Calculated properties

Crystal & Symmetry & Functional & Remark & Energy of mixing from Pd2Ni and Pd2Pt in the C2/m structure [meV/atom] \\
\hline
Pd4NiPt & P1 & EAM (force field) & doubtful: the cell and its end members may not have kept one structure & -3.747 \\